Simulation summary

Mo single atom on suspended monolayer h-BN with a single V_N defect, deposited from above, final relaxed position, 71 atoms in the periodic sheet
functional: r2SCAN+rVV10
HOMO energy referenced to vacuum at the atom-bearing face: -4.41 eV
absolute LUMO level on the vacuum scale, atom side: -2.68 eV

free-standing monolayer 1H-MoS2 at 4% biaxial tension with two S vacancies, one in each face and as close as possible, plus one adsorbed Ir atom, adsorption geometry, 79-atom sheet under periodic boundary conditions
functional: r2SCAN+rVV10
HOMO energy referenced to vacuum at the atom-bearing face: -5.84 eV
absolute LUMO level on the vacuum scale, atom side: -5.31 eV

single Y adatom on a free-standing pristine 1H-WS2 monolayer, adsorption geometry, 81-atom sheet under periodic boundary conditions
functional: r2SCAN+rVV10
HOMO energy referenced to vacuum at the atom-bearing face: -3.81 eV
absolute LUMO level on the vacuum scale, atom side: -3.56 eV

one Pt adatom on freestanding monolayer h-BN with a single V_B, in-plane lattice expanded by 6% biaxially, adsorption geometry, 71-atom sheet under periodic boundary conditions
functional: HSE06+rVV10 on r2SCAN+rVV10 geometries
HOMO energy referenced to vacuum at the atom-bearing face: -5.52 eV
absolute LUMO level on the vacuum scale, atom side: -3.79 eV

single Re atom on a freestanding hexagonal-phase SiO2 bilayer, pristine, adsorption geometry, 84-atom sheet under periodic boundary conditions
functional: HSE06+rVV10 on r2SCAN+rVV10 geometries
HOMO energy referenced to vacuum at the atom-bearing face: -4.91 eV
absolute LUMO level on the vacuum scale, atom side: -2.32 eV

single Bi adatom on a free-standing pristine 1H-MoS2 monolayer, adsorption geometry, 81-atom sheet under periodic boundary conditions
functional: r2SCAN+rVV10
HOMO energy referenced to vacuum at the atom-bearing face: -5.30 eV
absolute LUMO level on the vacuum scale, atom side: -4.30 eV

free-standing pristine monolayer h-BN, at 2% biaxial tension
functional: HSE06+rVV10 on r2SCAN+rVV10 geometries
top filled electronic level, measured from the vacuum level: -6.66 eV
lowest unoccupied level relative to vacuum: -1.05 eV

one Zr atom on substrate-free monolayer 1H-WS2 with one vacant W site, adsorption geometry, 80-atom sheet under periodic boundary conditions
functional: r2SCAN+rVV10
HOMO energy referenced to vacuum at the atom-bearing face: -5.83 eV
absolute LUMO level on the vacuum scale, atom side: -5.59 eV

Cu adatom on freestanding h-BN (monolayer) with a four-atom pore, made by removing one N and its three neighbours, with each of the 6 rim atoms capped by a single H, adsorption geometry, 74-atom sheet under periodic boundary conditions
functional: HSE06+rVV10 on r2SCAN+rVV10 geometries
HOMO energy referenced to vacuum at the atom-bearing face: -4.45 eV
absolute LUMO level on the vacuum scale, atom side: -2.60 eV

one Pb atom on free-standing pristine monolayer 1T-HfSe2, where it lands, in a periodic sheet of 48 atoms
functional: r2SCAN+rVV10
remark: the spin state depends on the k-mesh
HOMO energy referenced to vacuum at the atom-bearing face: -4.43 eV
absolute LUMO level on the vacuum scale, atom side: -4.36 eV

free-standing pristine monolayer GaSe
functional: r2SCAN+rVV10
top filled electronic level, measured from the vacuum level: -6.15 eV
lowest unoccupied level relative to vacuum: -3.47 eV

Pd single atom + V_S(top) + V_S(bottom), same column, in free-standing 1H-MoS2 monolayer, adsorption geometry, 79-atom sheet under periodic boundary conditions
functional: HSE06+rVV10 on r2SCAN+rVV10 geometries
HOMO energy referenced to vacuum at the atom-bearing face: -6.22 eV
absolute LUMO level on the vacuum scale, atom side: -4.46 eV

one Sn atom on free-standing monolayer 1H-MoS2 with one Mo vacancy, where it lands, in a periodic sheet of 80 atoms
functional: HSE06+rVV10 on r2SCAN+rVV10 geometries
HOMO energy referenced to vacuum at the atom-bearing face: -5.77 eV
absolute LUMO level on the vacuum scale, atom side: -4.93 eV

Ga on free-standing 1L h-BN with an H-passivated single-ring hexavacancy, one H on each of its 6 edge atoms, adsorption geometry, 72-atom sheet under periodic boundary conditions
functional: HSE06+rVV10 on r2SCAN+rVV10 geometries
HOMO energy referenced to vacuum at the atom-bearing face: -3.76 eV
absolute LUMO level on the vacuum scale, atom side: -2.06 eV

single Ag atom on a freestanding hexagonal-phase SiO2 bilayer, pristine, adsorption geometry, 84-atom sheet under periodic boundary conditions
functional: r2SCAN+rVV10
HOMO energy referenced to vacuum at the atom-bearing face: -4.59 eV
absolute LUMO level on the vacuum scale, atom side: -3.37 eV

Pd single atom + V_Se(top) in free-standing 1T-HfSe2 monolayer, deposited from above, final relaxed position, 47 atoms in the periodic sheet
functional: r2SCAN+rVV10
HOMO energy referenced to vacuum at the atom-bearing face: -5.95 eV
absolute LUMO level on the vacuum scale, atom side: -4.84 eV

Al single atom + V_S(top) in free-standing 1T-ZrS2 monolayer, deposited from above, final relaxed position, 47 atoms in the periodic sheet
functional: r2SCAN+rVV10
remark: the spin state depends on the k-mesh
HOMO energy referenced to vacuum at the atom-bearing face: -5.15 eV
absolute LUMO level on the vacuum scale, atom side: -5.02 eV

single Ir atom on freestanding h-BN monolayer with a 21.8° tilt grain boundary of pentagon-heptagon (5-7) pairs containing B-B bonds, deposited from above, final relaxed position, 96 atoms in the periodic sheet
functional: r2SCAN+rVV10
remark: the cell has a second, opposite boundary
HOMO energy referenced to vacuum at the atom-bearing face: -5.14 eV
absolute LUMO level on the vacuum scale, atom side: -3.59 eV

one Mo atom on an ideal, vacancy-free InSe ML membrane (freestanding), adsorption geometry, 64-atom sheet under periodic boundary conditions
functional: HSE06+rVV10 on r2SCAN+rVV10 geometries
HOMO energy referenced to vacuum at the atom-bearing face: -4.27 eV
absolute LUMO level on the vacuum scale, atom side: -3.91 eV

one K atom on free-standing pristine hexagonal bilayer SiO2, where it lands, in a periodic sheet of 84 atoms
functional: HSE06+rVV10 on r2SCAN+rVV10 geometries
HOMO energy referenced to vacuum at the atom-bearing face: -2.20 eV
absolute LUMO level on the vacuum scale, atom side: -2.01 eV

Zn single atom + V_Se(top) in free-standing 1T-PtSe2 monolayer, deposited from above, final relaxed position, 47 atoms in the periodic sheet
functional: HSE06+rVV10 on r2SCAN+rVV10 geometries
HOMO energy referenced to vacuum at the atom-bearing face: -5.62 eV
absolute LUMO level on the vacuum scale, atom side: -4.66 eV

one Ni atom on free-standing monolayer 1H-MoS2 with two S vacancies, one in each face and as close as they can be, where it lands, in a periodic sheet of 79 atoms
functional: HSE06+rVV10 on r2SCAN+rVV10 geometries
HOMO energy referenced to vacuum at the atom-bearing face: -6.19 eV
absolute LUMO level on the vacuum scale, atom side: -4.46 eV

one Ni atom on free-standing monolayer 1H-WSe2 with two Se vacancies, one in each face and as close as they can be, where it lands, in a periodic sheet of 79 atoms
functional: r2SCAN+rVV10
HOMO energy referenced to vacuum at the atom-bearing face: -5.26 eV
absolute LUMO level on the vacuum scale, atom side: -3.94 eV

one Na atom on free-standing monolayer h-BN with a six-atom hole (one ring), where it lands, in a periodic sheet of 66 atoms
functional: r2SCAN+rVV10
HOMO energy referenced to vacuum at the atom-bearing face: -4.19 eV
absolute LUMO level on the vacuum scale, atom side: -2.77 eV

one Cu atom on free-standing pristine monolayer 1H-WSe2, at 2% biaxial tension, where it lands, in a periodic sheet of 81 atoms
functional: HSE06+rVV10 on r2SCAN+rVV10 geometries
HOMO energy referenced to vacuum at the atom-bearing face: -4.04 eV
absolute LUMO level on the vacuum scale, atom side: -3.73 eV

1T-ZrS2 monolayer, free-standing, with adjacent upper-face and lower-face S vacancies at minimum separation and one Pd atom, adsorption geometry, 46-atom sheet under periodic boundary conditions
functional: r2SCAN+rVV10
HOMO energy referenced to vacuum at the atom-bearing face: -5.16 eV
absolute LUMO level on the vacuum scale, atom side: -5.04 eV

one Ta atom on free-standing monolayer 1T-PtS2 with one S vacancy in the upper face, where it lands from above, in a periodic sheet of 47 atoms
functional: r2SCAN+rVV10
HOMO energy referenced to vacuum at the atom-bearing face: -5.73 eV
absolute LUMO level on the vacuum scale, atom side: -5.22 eV

single Fe atom on freestanding pristine monolayer HfSe2 in the 1T phase, adsorption geometry, 48-atom sheet under periodic boundary conditions
functional: HSE06+rVV10 on r2SCAN+rVV10 geometries
HOMO energy referenced to vacuum at the atom-bearing face: -5.52 eV
absolute LUMO level on the vacuum scale, atom side: -4.64 eV

single Ga atom on freestanding pristine monolayer PtSe2 in the 1T phase, adsorption geometry, 48-atom sheet under periodic boundary conditions
functional: r2SCAN+rVV10
remark: the spin state depends on the k-mesh
HOMO energy referenced to vacuum at the atom-bearing face: -4.51 eV
absolute LUMO level on the vacuum scale, atom side: -4.30 eV

one In atom on free-standing monolayer 1H-MoS2 with O in place of one S of the upper face, where it lands from above, in a periodic sheet of 81 atoms
functional: HSE06+rVV10 on r2SCAN+rVV10 geometries
remark: the spin state depends on the k-mesh
HOMO energy referenced to vacuum at the atom-bearing face: -4.30 eV
absolute LUMO level on the vacuum scale, atom side: -3.99 eV

Li on free-standing 1L h-BN with an H-passivated single-ring hexavacancy, one H on each of its 6 edge atoms, adsorption geometry, 72-atom sheet under periodic boundary conditions
functional: HSE06+rVV10 on r2SCAN+rVV10 geometries
HOMO energy referenced to vacuum at the atom-bearing face: -2.93 eV
absolute LUMO level on the vacuum scale, atom side: -1.79 eV

1T-SnS2 monolayer, free-standing, with adjacent upper-face and lower-face S vacancies at minimum separation and one Ru atom, adsorption geometry, 46-atom sheet under periodic boundary conditions
functional: HSE06+rVV10 on r2SCAN+rVV10 geometries
HOMO energy referenced to vacuum at the atom-bearing face: -6.35 eV
absolute LUMO level on the vacuum scale, atom side: -5.18 eV